Simulation summary

Task: estimate the r2SCAN+rVV10 result for tetragonal Cd3BeTe4 (space group I-42m, tetragonal).
Answer: bulk modulus B0 47 GPa